formula  space group  method  result
CaFeF5  P21/c  r2SCAN+U  rms displacement along one axis at 0 K (Ca) 0.048 Å; rms displacement along one axis at 0 K (Fe) 0.040 Å; rms displacement along one axis at 0 K (F) 0.070 Å
Sm3Sb5O12  I-43m, #217  r2SCAN  rms displacement along one axis at 0 K (Sm) 0.033 Å; rms displacement along one axis at 0 K (Sb) 0.035 Å; rms displacement along one axis at 0 K (O) 0.059 Å
SrCuSb  P63/mmc  r2SCAN+rVV10  rms displacement along one axis at 0 K (Sr) 0.044 Å; rms displacement along one axis at 0 K (Cu) 0.049 Å; rms displacement along one axis at 0 K (Sb) 0.038 Å
hafnium ruthenium palladium antimonide Hf2RuPdSb2  I-42d, #122  r2SCAN  rms displacement along one axis at 0 K (Hf) 0.029 Å; rms displacement along one axis at 0 K (Ru) 0.032 Å; rms displacement along one axis at 0 K (Pd) 0.034 Å; rms displacement along one axis at 0 K (Sb) 0.032 Å
barium iron oxide Ba2Fe2O5  Imma, #74  r2SCAN+U  rms displacement along one axis at 0 K (Ba) 0.035 Å; rms displacement along one axis at 0 K (Fe) 0.041 Å; rms displacement along one axis at 0 K (O) 0.062 Å
Cr2O3  R-3c  r2SCAN+U  rms displacement along one axis at 0 K (Cr) 0.035 Å; rms displacement along one axis at 0 K (O) 0.049 Å
zinc manganese chromium fluoride ZnMnCr2F8  C2/m, #12  r2SCAN+U  rms displacement along one axis at 0 K (Zn) 0.044 Å; rms displacement along one axis at 0 K (Mn) 0.046 Å; rms displacement along one axis at 0 K (Cr) 0.044 Å; rms displacement along one axis at 0 K (F) 0.067 Å
indium bismuth arsenide In2BiAs  I-42d, #122  r2SCAN+rVV10  rms displacement along one axis at 0 K (In) 0.045 Å; rms displacement along one axis at 0 K (Bi) 0.038 Å; rms displacement along one axis at 0 K (As) 0.045 Å
Mg5TeSe4  I-4m2, #119  r2SCAN+rVV10  rms displacement along one axis at 0 K (Mg) 0.061 Å; rms displacement along one axis at 0 K (Te) 0.043 Å; rms displacement along one axis at 0 K (Se) 0.047 Å
V3AsTe3  P63/m, #176  r2SCAN  rms displacement along one axis at 0 K (V) 0.043 Å; rms displacement along one axis at 0 K (As) 0.040 Å; rms displacement along one axis at 0 K (Te) 0.036 Å
lanthanum aluminum oxide La3AlO  Pm-3m, #221  r2SCAN+rVV10  rms displacement along one axis at 0 K (La) 0.038 Å; rms displacement along one axis at 0 K (Al) 0.061 Å; rms displacement along one axis at 0 K (O) 0.058 Å
MgZr(BO3)2  R-3, #148  r2SCAN  rms displacement along one axis at 0 K (Mg) 0.051 Å; rms displacement along one axis at 0 K (Zr) 0.034 Å; rms displacement along one axis at 0 K (B) 0.051 Å; rms displacement along one axis at 0 K (O) 0.054 Å